{"compound": "MoPd5", "space_group": "Cmmm", "system": "neutral Pd-on-Mo antisite, 36-atom cell, Mo-rich", "method": "PET-OMat-S (machine-learned potential)", "formation energy [eV]": -0.05}
{"compound": "Ba₅SnS₆", "space_group": "C2/m, monoclinic", "method": "hybrid DFT (HSE06)", "calculated smallest direct gap [eV]": 2.818}
{"compound": "RhIn₂", "space_group": "I4/mcm, tetragonal", "system": "neutral interstitial B atom (Bᵢ), simulation box of 24 atoms", "method": "DFT (r2SCAN)", "density of states within about 0.4 eV of the Fermi level [states/eV per atom]": 0.440}
{"compound": "Mg₂Cd₃Zn₃O₈", "space_group": "Pm, monoclinic", "system": "neutral native Mg interstitial (Mgᵢ), relative to the pure elements, supercell of 32 atoms", "method": "r2SCAN+rVV10", "formation energy [eV]": -0.44}
{"compound": "ScMnFe₂C", "space_group": "P4/mmm, tetragonal", "system": "B atom occupying a C lattice site (BC), 1-in-8 replacement", "method": "hybrid DFT (HSE06)", "density of states within about 0.4 eV of the Fermi level [states/eV per atom]": 0.337, "spin polarisation near the Fermi level [%]": -31.39, "net spin moment of the cell [μB]": 37.35, "largest spin moment on one atom [μB]": 3.645}
{"compound": "Ga₂AlN₃", "space_group": "C222₁, orthorhombic", "system": "neutral Ga on the Al site (GaAl), relative to the pure elements, supercell of 48 atoms", "method": "hybrid DFT (HSE06)", "remark": "doubtful: it includes the strain energy of another functional's geometry", "formation energy [eV]": 1.88}
{"compound": "Nb2MoCo", "space_group": "P4/mmm", "system": "(110) surface, 8.9 Å film", "method": "DFT (r2SCAN)", "remark": "doubtful", "work function [eV]": 4.57}
{"compound": "orthorhombic LaFeO₃", "system": "Ba atom occupying a La lattice site (BaLa), 1-in-8 replacement", "method": "PBEsol+DMFT", "largest lasting moment of a d shell in the paramagnet [μB]": 4.545, "largest instantaneous moment of a d shell [μB]": 4.591}